DFT results

* In2GaNAs2 (P3m1), at 4.5 GPa: PBE a-axis length 3.899 Å, unit-cell parameter c 9.948 Å, mass per unit volume 5.872 g/cm3, nearest-neighbor distance averaged over all atoms 2.353 Å, minimum distance from Ga to its nearest neighbors 2.290 Å, first-shell Ga bond distance (max.) 2.443 Å
* trigonal W₂Mo₂S₇Te (P3m1), (0001) biaxial strain, ε = +0.75%: PBE+D3(BJ) a-axis length 3.214 Å, unit-cell parameter c 24.57 Å, mass per unit volume 6.886 g/cm3, nearest-neighbor distance averaged over all atoms 2.437 Å, minimum distance from W to its nearest neighbors 2.420 Å, first-shell W bond distance (max.) 2.421 Å
* β-GaSe (P63/mmc), -1.5% biaxial strain in the (0001) plane: PBE+D3(BJ) a-axis length 3.720 Å, unit-cell parameter c 16.09 Å, mass per unit volume 5.122 g/cm3, nearest-neighbor distance averaged over all atoms 2.458 Å, minimum distance from Ga to its nearest neighbors 2.449 Å, first-shell Ga bond distance (max.) 2.467 Å; vs observed: unstrained GaSe (hexagonal, P63/mmc): density 5.03 g/cm³; unstrained GaSe (β (GaS type), P63/mmc): a = 3.755 Å (β assignment uncertain)
* rhombohedral Ge₂BiSbTe₅ (R3m): rev-vdW-DF2 a-axis length 4.261 Å, unit-cell parameter c 53.66 Å, mass per unit volume 6.579 g/cm3, nearest-neighbor distance averaged over all atoms 2.973 Å, minimum distance from Bi to its nearest neighbors 3.084 Å, first-shell Bi bond distance (max.) 3.211 Å
* Li3Te4TaO12 (P1), -2.25% biaxial strain in the (001) plane: PBE a-axis length 5.546 Å, cell length b 6.426 Å, unit-cell parameter c 8.103 Å, mass per unit volume 5.277 g/cm3, nearest-neighbor distance averaged over all atoms 1.916 Å, minimum distance from Li to its nearest neighbors 1.893 Å
* 4H-SiC (P6₃mc): PBEsol a-axis length 3.078 Å, unit-cell parameter c 10.08 Å, mass per unit volume 3.221 g/cm3, nearest-neighbor distance averaged over all atoms 1.885 Å, minimum distance from Si to its nearest neighbors 1.883 Å, first-shell Si bond distance (max.) 1.895 Å; vs observed: a = 3.073, c = 10.05 Å (4H), density 3.21 g/cm³ (4H)
* Ta2WMo2 (Fmmm), +3% biaxial strain in the (001) plane: PBEsol a-axis length 3.270 Å, cell length b 4.703 Å, unit-cell parameter c 21.81 Å, mass per unit volume 14.61 g/cm3, nearest-neighbor distance averaged over all atoms 2.693 Å, minimum distance from W to its nearest neighbors 2.669 Å
* monoclinic Ti₂CN (Cm): r2SCAN a-axis length 9.586 Å, cell length b 4.284 Å, unit-cell parameter c 6.056 Å, mass per unit volume 5.141 g/cm3, nearest-neighbor distance averaged over all atoms 2.126 Å, angle between the a and c axes of the conventional cell 108.4 °
* monoclinic Y₃Sc₂AlN₆ (Cm), (100) biaxial strain, ε = +1.6%: r2SCAN a-axis length 14.49 Å, cell length b 3.311 Å, unit-cell parameter c 6.637 Å, mass per unit volume 5.003 g/cm3, nearest-neighbor distance averaged over all atoms 2.232 Å, minimum distance from Sc to its nearest neighbors 2.209 Å
* tetragonal LiAlSn₂As₄ (I4̄), at a pressure of 3 GPa: PBE a-axis length 5.808 Å, unit-cell parameter c 11.80 Å, mass per unit volume 4.765 g/cm3, nearest-neighbor distance averaged over all atoms 2.475 Å, average distance from the As site to its 4 nearest neighbors 2.532 Å
* L10 NiZn (P4/mmm), -1% uniaxial strain along [110]: PBE a-axis length 2.700 Å, unit-cell parameter c 3.313 Å, mass per unit volume 8.533 g/cm3, nearest-neighbor distance averaged over all atoms 2.521 Å, minimum distance from Zn to its nearest neighbors 2.521 Å, first-shell Zn bond distance (max.) 2.700 Å; vs observed: unstrained NiZn (L1_0, P4/mmm): a = 2.76, c = 3.22 Å (small primitive tetragonal cell)
* PbTe (Fm-3m), at 4 GPa: PBEsol a-axis length 6.284 Å, mass per unit volume 8.962 g/cm3, nearest-neighbor distance averaged over all atoms 3.142 Å; vs observed: PbTe (altaite, Fm-3m) at ambient pressure: density 8.15 g/cm³ (natural mineral); PbTe (fcc, Fm-3m) at ambient pressure: a = 6.454 Å (298 K)